Y3PtAl3Si2 (space group P-62m)
functional: HSE06
calculated band gap: 0.00 eV

orthorhombic Ba2 Cl6 Sr1 (space group Immm, #71), (100) surface plane, 10.1 Å film
functional: HISS
calculated band gap: 6.54 eV

Ti2Nb, (001) film, about 13 Å thick
functional: PBEsol
calculated band gap: 0.00 eV

orthorhombic Ba3 Ge4 (space group Immm, #71), (010) surface plane, 12.4 Å film
functional: HSE06
calculated band gap: 0.00 eV

ZrTiB4 (space group P6/mmm), (11-20) surface, 4.6 Å film
functional: HSE06
calculated band gap: 0.00 eV

tetragonal Au2 Ba1 Ga1 Ge1 (space group P4/nmm, #129)
functional: HSE06
calculated band gap: 0.00 eV

rhombohedral Ir1 O12 Ru1 Sr8 (space group R3̄, #148)
functional: MVS
calculated band gap: 0.25 eV

HgAs2 (space group I4122)
functional: WC
calculated band gap: 0.00 eV

tetragonal Cd2 Hg1 (space group I4/mmm, #139), (001) surface plane, 13.0 Å film
functional: LDA
calculated band gap: 0.00 eV

SrRhZnIn (space group R3m)
functional: HSE06
calculated band gap: 0.00 eV

Co2Pt (space group C2/m), (100) surface, 3.9 Å film
functional: PBEsol+SOC
calculated band gap: 0.00 eV

rhombohedral Ga4 La1 Ni1 Rh2 (space group R3̄m, #166), (101̄0) surface plane, 3.6 Å film
functional: HSE06
calculated band gap: 0.00 eV

monoclinic Nb1 S8 Sn3 (space group P2/m, #10), two-dimensional crystal, 1 layer
functional: HSEsol
calculated band gap: 0.00 eV

Fe3CoRh4As8 (space group Cm)
functional: HSE06
calculated band gap: 0.00 eV

monoclinic Ba1 In4 Sb2 (space group C2/m, #12), (010) surface plane, 12.7 Å film
functional: HSE06
calculated band gap: 0.00 eV

rhombohedral In1 O3 Sc1 (space group R3m, #160)
functional: HSE06
calculated band gap: 3.78 eV

tetragonal Al5 Rh1 Ru4 (space group P4/mmm, #123)
functional: r2SCAN+SOC
calculated band gap: 0.00 eV

Ba2SrAg (space group R3m)
functional: HSE06
calculated band gap: 0.00 eV

La2PdO2 (space group I4/mmm), (100) surface, 3.9 Å film
functional: vdW-DF2
calculated band gap: 1.23 eV

rhombohedral Ba1 La1 N1 O1 (space group R3m, #160), (112̄0) surface plane, 11.3 Å film
functional: vdW-DF
calculated band gap: 1.30 eV

tetragonal Be2 Cd1 Hg1 Te4 (space group I4̄2m, #121)
functional: HSE06
calculated band gap: 1.67 eV

TiRuIrAl (space group F-43m), (110) surface, 8.5 Å film
functional: LDA
calculated band gap: 0.00 eV

stannite CuZn₂InS₄, (100) surface plane, 10.8 Å film
functional: r2SCAN+D3(BJ)-ATM+SOC
calculated band gap: 1.67 eV

monoclinic O8 Pd3 Zn2 (space group C2/m, #12)
functional: rev-vdW-DF2
calculated band gap: 1.00 eV